Simulation summary

Compound  System  Theory  Remark  Base-10 logarithm of the per-molecule reaction rate in s⁻¹ at 200 °C and p(co-reactant) = 100 Pa  Base-10 logarithm of the per-molecule reaction rate in s⁻¹ at 300 °C and p(co-reactant) = 100 Pa  Base-10 logarithm of the per-molecule reaction rate in s⁻¹ at 400 °C and p(co-reactant) = 100 Pa
gas-phase reaction ZnBr2 + H2S → ZnBr(SH) + HBr  -  transition-state theory on r2SCAN-D4//PBE0-D3(BJ)  not checked against measurements; the saddle lies below the separated products; the barrier from the reactants' complex may be much higher  1.0  1.5  1.9
gas-phase reaction Cu(thd)2 + H2 → CuH(thd) + Hthd  thd: 2,2,6,6-tetramethyl-3,5-heptanedionato  transition-state theory on ωB97M(2)//PBE0-D3(BJ)  not checked against measurements; the saddle lies below the separated products; oxidative addition wasn't searched  -10.2  -7.7  -5.9
the gas-phase reaction Al(NEtMe)3 + H2S → Al(NEtMe)2(SH) + HNEtMe  -  transition-state theory on CCSD(T)//PBE0-D3(BJ)  not checked against measurements; the reactants first form a complex; the barrier from the reactants' complex may be much higher  2.7  2.5  2.4
the gas-phase reaction SiH3(NSi2H6) + NH3 → SiH3(NH2) + disilazane  NSi2H6: disilylamido  transition-state theory on PBE0-D3(BJ)  not checked against measurements; the barrier from the reactants' complex may be much higher  -9.6  -7.5  -6.0
gas-phase reaction Y(OtBu)3 + NH3 → Y(NH2)(OtBu)2 + tBuOH  -  transition-state theory on ωB97M(2)//PBE0-D3(BJ)  not checked against measurements; the saddle lies below the separated products; the reactants first form a complex; the barrier from the reactants' complex may be much higher  -1.1  0.6  1.8